DFT results

Formula, Space group, System, Theory, Remark, Result
"amorphous multicomponent oxide with In, Ga and Zn cations in a mole ratio of 1:4:1", -, "In atom (bonded to 6 O at 2.12 to 2.34 Å), sample 6, generated by quenching, no defect introduced", HSE06 on r²SCAN geometries, "such values missed their lab check, which had only other elements; a learned potential made the glass; the sign means little, as η is near 1", quadrupole coupling C_Q of ¹¹⁵In 115 MHz
bare Pd(111), -, "surface Pd atom (bonded to 9 Pd, and to Mo of the adsorbate; 0.1 Å above the adsorbate-free surface's top heavy atom) beside intact adsorbed MoO2Cl2, coverage 0.95 per nm²", RPBE ΔSCF on r²SCAN+rVV10 geometries, "its lab check passed, but had no case like this; at best metastable, as a reacted form is lower", "core-level Pd 3d5/2 binding energy (from the Fermi level, calibrated to one measured line) 335.68 eV; core-level Pd 3d5/2 binding-energy shift (relative to the substrate's own line) 0.59 eV"
"amorphous multicomponent oxide with In, Ga and Zn cations in a mole ratio of 2:3:1", -, "In atom (bonded to 6 O at 2.01 to 2.59 Å), sample 8, generated by quenching, no defect introduced", HSE06 on r²SCAN geometries, "such values missed their lab check, which had only other elements; a learned potential made the glass", quadrupole coupling C_Q of ¹¹⁵In -267 MHz
beta-Ga2O3, C2/m, "Hf on Ga's site next to interstitial O, charge 0, spin 1/2, on the Ga site with 6 O at a mean 2.00 Å, about C1 symmetry, nucleus: O with 3 Ga at 1.84 to 1.94 Å, 2.2 Å from the atom with the most spin", DD-PBE0 on HSE06 geometries, this charge is never the stable one, isotropic ¹⁷O hyperfine coupling a -45.9 MHz; axial ¹⁷O hyperfine coupling b (A∥ = a + 2b) -22.1 MHz; quadrupole coupling eQVzz/h of ¹⁷O 4.69 MHz; net spin on the atom (in its Voronoi cell) 0.121 electrons